First-principles data

B2GP-PLYP-D3(BJ)//ωB97X-D3(BJ) predicts that the gas-phase dissociative electron attachment e⁻ + CoCl2(PMe3) → CoCl(PMe3) + Cl⁻ (remark: not checked against measurements) has a thermochemical threshold at 0 K of -0.33 eV.
ωB97M-V//ωB97X-D3(BJ) predicts that the gas-phase dissociative electron attachment e⁻ + CF2Br → CF2⁻ + Br (remark: not checked against measurements) has a thermochemical threshold at 0 K of 1.11 eV.
ωB97M-V//ωB97X-D3(BJ) gives dissociative ionization of gaseous Pt(C2H4)(CO)2 to Pt(C2H4)(CO)⁺ + CO + 2e⁻ by electron impact (remark: not checked against measurements; far from the other functionals) a thermochemical threshold at 0 K of 9.33 eV.
PBE0-D3(BJ)//ωB97X-D3(BJ) predicts that the gas-phase dissociative electron attachment e⁻ + EtNH2 → CH2NH2 + CH3⁻ (parent molecule: ethylamine) (remark: not checked against measurements) has a thermochemical threshold at 0 K of 3.44 eV.
ωB97M-V//ωB97X-D3(BJ) predicts that the gas-phase ion-pair formation e⁻ + Cu(hfac) → Cu⁺ + hfac⁻ + e⁻ (hfac: hexafluoroacetylacetonato) (remark: not checked against measurements) has a thermochemical threshold at 0 K of 7.46 eV.
B2GP-PLYP-D3(BJ)//ωB97X-D3(BJ) gives the gas-phase ion-pair formation e⁻ + CH2NMe2 → MeN=CH2⁺ + CH3⁻ + e⁻ (parent molecule: dimethylaminomethyl radical) (remark: not checked against measurements) a thermochemical threshold at 0 K of 9.84 eV.
ωB97M-V//ωB97X-D3(BJ) predicts that dissociative ionization of gaseous SiH2(NH2)2 to SiH2(NH2)⁺ + NH2 + 2e⁻ by electron impact (remark: not checked against measurements) has a thermochemical threshold at 0 K of 11.18 eV.
ωB97M-V//ωB97X-D3(BJ) gives the polar dissociation of an isolated GaCl2 molecule to GaCl⁺ and Cl⁻ by electron impact (remark: not checked against measurements) a thermochemical threshold at 0 K of 8.31 eV.
PBE0-D3(BJ)//ωB97X-D3(BJ) gives the polar dissociation of an isolated SnH2(OH)2 molecule to SnH(OH)2⁺ and H⁻ by electron impact (remark: not checked against measurements) a thermochemical threshold at 0 K of 10.03 eV.
r2SCAN-D4//ωB97X-D3(BJ) predicts that dissociative ionization of gaseous AlH(PH3) to AlH⁺ + PH3 + 2e⁻ by electron impact (remark: not checked against measurements) has a thermochemical threshold at 0 K of 8.38 eV.
PBE0-D3(BJ)//ωB97X-D3(BJ) predicts that the gas-phase dissociative ionization e⁻ + Co(MeCp) → Co + MeCp⁺ + 2 e⁻ (remark: not checked against measurements; a ground state's spin is unsure) has a thermochemical threshold at 0 K of 10.57 eV.
r2SCAN-D4//ωB97X-D3(BJ) predicts that the gas-phase dissociative ionization e⁻ + Ni(PF3)2 → Ni(PF3) + PF3⁺ + 2 e⁻ (remark: not checked against measurements) has a thermochemical threshold at 0 K of 12.96 eV.
ωB97M-V//ωB97X-D3(BJ) predicts that the gas-phase ion-pair formation e⁻ + nPrNH2 → C2H5⁻ + CH2NH2⁺ + e⁻ (parent molecule: propylamine) (remark: not checked against measurements) has a thermochemical threshold at 0 K of 9.88 eV.
B2GP-PLYP-D3(BJ)//ωB97X-D3(BJ) gives the reaction FeBr(CO)4(g) + e⁻ → FeBr(CO)3⁻(g) + CO(g) (remark: not checked against measurements; the double hybrid and the other functionals disagree; spin-contaminated) a thermochemical threshold at 0 K of -0.73 eV.
ωB97M-V//ωB97X-D3(BJ) gives the gas-phase ion-pair formation e⁻ + AlMe(OAc) → Al(OAc)⁺ + CH3⁻ + e⁻ (remark: not checked against measurements) a thermochemical threshold at 0 K of 9.64 eV.
B2GP-PLYP-D3(BJ)//ωB97X-D3(BJ) predicts that the gas-phase ion-pair formation e⁻ + SnCl4(NMe3) → SnCl3(NMe3)⁺ + Cl⁻ + e⁻ (remark: not checked against measurements) has a thermochemical threshold at 0 K of 6.28 eV.